| Crystal | Symmetry | Case | measured | Functional | Remark | Result |
|---|---|---|---|---|---|---|
| Sb4S3Te3 | - | sheet, +1% biaxial strain in its plane | - | PBE+D3(BJ) | doubtful | electron affinity 5.10 eV |
| Cd6As3Bi | R-3m, No. 166 | - | - | MACE-MPA-0 (machine-learned potential) | - | lowest optical phonon at the zone centre (negative if imaginary) -53.14 cm⁻¹ |
| Mn2SeTe | P-6m2, No. 187 | at the lattice parameters of Mn2STe | - | DFT (PBE) | - | magnetic moment 0.00 μB per atom |
| alpha-germanium | - | - | Poisson's ratio 0.27 (298 K) | r2SCAN meta-GGA | doubtful | Poisson's ratio (Hill average) 0.197 |
| Ga6Fe3Nb2Hf | Immm, No. 71 | - | - | DFT (PBE) | - | lattice constant a 5.134 Å; lattice constant b 8.271 Å; lattice constant c 17.07 Å |
| SnHfPb2O6 | P4/mmm, No. 123 | - | - | PET-OMAD-S (machine-learned potential) | - | volume 13.7 Å³ per atom |
| NbTaN2 | Pmm2, No. 25 | ordering with Pmm2 symmetry, 33% of pairs unlike | - | DFT-LDA | - | density of states within about 0.4 eV of the Fermi level 0.096 states/eV per atom; energy relative to the Pmm2 order with 17% unlike pairs -1.293 meV/atom |
| rock-salt CdTe | Fm-3m | - | bulk modulus 68.7 GPa (6-coordinate, high-pressure phase) | MACE-MPA-0 (machine-learned potential) | - | bulk modulus 44 GPa |
| Pt3TeSSe4 | Cm, No. 8 | under an applied pressure of 1 GPa | - | r2SCAN+D3(BJ) | - | volume 20.8 Å³ per atom |
| europium digermanide (EuGe2) | P6/mmm, No. 191 | biaxial ε_∥ = +1%, (0001) plane | - | PET-OMat-S (machine-learned potential) | - | volume 24.7 Å³ per atom |
| SiSn | Pm-3m, No. 221 | - | - | DFT-LDA | - | formation energy 0.53 eV per atom |
| Ga2TeSe | P-3m1 | -2.4% uniaxial strain along [0001] | - | MACE-MPA-0+D3(BJ) (machine-learned potential) | - | lowest optical phonon at the zone centre (negative if imaginary) 23.54 cm⁻¹ |
| ZnHgMgTe3 | P3m1, No. 156 | biaxial ε_∥ = -4.5%, (0001) plane | - | DFT (PBE) | without LO-TO splitting | highest zone-center phonon 272 cm⁻¹ |
| WMoSSe3 | Pmn21 | -0.5% biaxial strain in the (010) plane | - | PBE+D3(BJ) | - | volume 19.0 Å³ per atom |
| HfTi2BaO6 | P4/mmm, No. 123 | - | - | PET-OMat-S (machine-learned potential) | - | elastic constant C44 3.44 GPa; Poisson's ratio (Hill average) 0.420; longitudinal speed of sound in a polycrystal 5.426 km/s; transverse speed of sound in a polycrystal 2.011 km/s; elastic Debye temperature 295.3 K |
| SrGa2 | P6/mmm | - | a = 4.345 Å (AlB2 type) | r2SCAN meta-GGA | - | lattice constant a 4.316 Å; lattice constant c 4.770 Å; density 4.901 g/cm³; mean distance to the nearest neighbour 2.811 Å |